Formula  Space group  System  Method  Result
Al4N2AsSb  P-42m  -  r2SCAN  ΔH_f -0.57 eV/atom
InCu7O4  #10  +3% biaxial strain in the (100) plane  PBE  volume 14.8 Å³/atom